Computed values

crystal  case  functional  remark  result
monoclinic HfO2(-111) slab with a hydroxylated surface, OH densities 2.3 per nm² (terminal) and 2.3 per nm² (bridging)  etch step *Hf + *OH + HF(g) + HF(g) → *Hf-F + HF(g) + H2O(g) (HF turning OH into H2O, with a second HF as the proton's relay), lateral cell area of 1.31 nm²  rev-vdW-DF2//r2SCAN+rVV10  not checked against measurements; a better way to the gas may need less  desorption energy (E_des) of both product molecules 2.17 eV
polar orthorhombic (Pca21) ZrO2 with Ge on 3.12% of the cation sites and Sn on 3.12% of the cation sites  stress-free, one quasi-random Zr30GeSnO64 cell  r2SCAN+rVV10  -  effective CN of O 3.3; mean bond distance of O to its bonded neighbours 2.129 Å